- Cs3(B12H12)Br (R-3m, no. 166): r2SCAN elastic constant (C11) 26.9 GPa, elastic constant (C12) 9.0 GPa, elastic constant (C13) 9.7 GPa, elastic constant (C33) 22.9 GPa, elastic constant (C44) 11.3 GPa, elastic constant (C14) -0.2 GPa